Computed values

When Pb2MoWO8 (I-4) is calculated with DFT (PBE), the V/N is 15.7 A^3/atom.
We ran MACE-MPA-0 (machine-learned potential) on Pb4C3Sn (#215) and found that its V/N is 23.6 A^3/atom.
When PdZnAl4 intermetallic (#97) is calculated with PET-OMAD-S (machine-learned potential), the V/N is 15.8 A^3/atom.
When LaIrCd intermetallic (#189) is calculated with DFT (PBEsol), the V/N is 22.2 A^3/atom.